Computed values

| Formula | Symmetry | Theory | Result |
|---|---|---|---|
| Zn₂CaCl₆ | C2/m, no. 12 | r2SCAN+rVV10 | hole density of states mass 5.1 m_e; effective density of valence states at 300 K 2.9e+20 per cm³; distance to the next valence band 0.02 eV |
| CoPtIrO6 | P-31c | r2SCAN+U | sizes of spin moments (with spin-orbit coupling, Co) 2.54 μB; sizes of spin moments (with spin-orbit coupling, Ir) 0.85 μB; sizes of spin moments (with spin-orbit coupling, O) 0.16 μB; net spin moment (with spin-orbit coupling) 0.28 μB per formula unit |
| AlHf₂ | I4/mcm, no. 140 | r2SCAN | formation energy -0.3 eV/atom |
| La₄Sb₂O | I4/mmm, no. 139 | r2SCAN+rVV10 | bulk modulus 70 GPa |
| CsOH | P21/m | r2SCAN+rVV10 shifted to the HSE06 gap | onset of direct absorption at 1 per μm 5.37 eV; theoretical onset above band gap 0.25 eV; onset of direct absorption at 10 per μm 6.19 eV; direct absorption at 589 nm 0.00 per μm; efficiency of an ideal solar cell 0.5 μm thick by direct absorption 0.0 % |
| Tl2PuSe3 | C2/m | r2SCAN+rVV10 | largest spin moment within a sphere 4.29 μB |
| VUKO₆ | P2₁/c, no. 14 | r2SCAN | electrons per atom (filled shells, K 3p) 6.0; band centre from the valence band top (filled shells, K 3p) -11.22 eV; electrons per atom (filled shells, U 6d) 1.6; band centre from the valence band top (filled shells, U 6d) -3.24 eV; electrons per atom (filled shells, U 5f) 2.6; band centre from the valence band top (filled shells, U 5f) -1.69 eV |
| Y2Ti2O7 | P21 | r2SCAN | mean electron effective mass 3.80 m_e |
| ZrScGe | I4/mmm, no. 139 | r2SCAN | mean Bader charge (Sc) 1.14 e; mean Bader charge (Zr) 1.02 e; mean Bader charge (Ge) -2.16 e |
| Ba2Se3 | Cmc21 | r2SCAN+rVV10 | electron mass (along b) 0.15 m_e; electron mass (along c) 3.8 m_e |
| Sc₅CCl₈ | C2/m, no. 12 | r2SCAN | states at the Fermi level 0.31 per eV per atom |
| GaZn₂La₂ | C2/m, no. 12 | r2SCAN | formation energy -0.5 eV/atom |
| IrRuYbSi₂ | I-4m2, no. 119 | r2SCAN | sizes of spin moments (with spin-orbit coupling, Yb) 0.21 μB; net spin moment (with spin-orbit coupling) 0.21 μB per formula unit |
| BiCu₂Pd₅Sr₂ | P4/mbm, no. 127 | r2SCAN | permittivity at 633 nm (ε1) 0.38; permittivity at 633 nm (ε2) 23 |
| ordered Hf₂Ge₀.₅Si₀.₅ | I422, no. 97 | r2SCAN | mean Bader basin volume (Hf) 17.8 Å³; mean Bader basin volume (Ge) 21.0 Å³; mean Bader basin volume (Si) 20.8 Å³ |
| Ba3Zr2O7 | I4/mmm | HSE06 | theoretical band gap 4.7 eV |